TaP (I41md), free-standing 0.57 nm thick (001) film, 4 atomic layers, unlike faces with the top one Ta-terminated, with 9 F atoms/nm² adsorbed in an ordered layer on the top face
functional: r²SCAN
F height above the topmost atom of the film: 1.43 angstrom
minimum distance between adsorbed F and its nearest Ta neighbor: 2.19 angstrom

NbP (I41md), free-standing 0.66 nm thick (112) film, 6 atomic layers, unlike faces with the top one Nb-terminated, with 3.4 F atoms/nm² adsorbed in an ordered layer on the top face
functional: r²SCAN
remark: magnetic here, unlike the bulk, perhaps spuriously
F height above the topmost atom of the film: 1.41 angstrom
minimum distance between adsorbed F and its nearest Nb neighbor: 2.15 angstrom

Al3Sc (Pm-3m), free-standing 3.07 nm thick (111) film, 13 atomic layers, with 3.5 F atoms/nm² adsorbed in an ordered layer on the top face
functional: r²SCAN
F height above the topmost atom of the film: 1.26 angstrom
minimum distance between adsorbed F and its nearest Al neighbor: 1.80 angstrom
minimum distance between adsorbed F and its nearest Sc neighbor: 2.13 angstrom